Simulation summary

Compound, Space group, Theory, Remark, Result
Sn2Cr, I4/mmm, r2SCAN, -, a-axis length 3.493 Å; lattice parameter c 9.118 Å; volumetric mass density 8.640 g/cm³; mean NN distance 2.824 Å; average distance d_avg from Sn to the 14 nearest atoms 3.100 Å
Cd3BeTeSe3, R3m, MS2, doubtful, direction-averaged hole mass mh (harmonic mean) 0.351 m_0